Calculated properties

crystal & system & method & remark & aluminum 2p3/2 ionisation energy referred to the adsorbate-free surface's vacuum level after calibration against a single measured line [eV] \\
\hline
hydroxylated (0001) surface of α-Al₂O₃ with a bridging OH density of 15.3 nm⁻² & Al atom (in C2H6AlO3; bonded to 2 C and O, and to 2 O of the surface) of the adsorbed product of the step O-AlMe2* + O3 → O-AlMe(CH2-OOOH)* (earlier: AlMe3 monomer binds at O-H and loses Me as CH4), coverage 0.73 per nm² & r²SCAN ΔSCF on r²SCAN+rVV10 geometries & its lab check passed, but had no case like this; its calibration, in a metal, may not carry over; the product may have lower forms & 77.28 \\